With HSE06, we obtain for C on Si's site near the interface of nitrided SiO2 on 4H-SiC(11-20) (0.9 Å into the 4H-SiC from interface 1, at a site bonded to 1 C + 2 N + 1 O) (remark: one site in one model; this method missed its lab check) a disproportionation energy U_eff for 2 D^q → D^(q+1) + D^(q−1), q = +1 of 0.44 eV, a disproportionation energy U_eff for 2 D^q → D^(q+1) + D^(q−1), q = 0 of 3.40 eV and a disproportionation energy U_eff for 2 D^q → D^(q+1) + D^(q−1), q = -1 of 0.42 eV.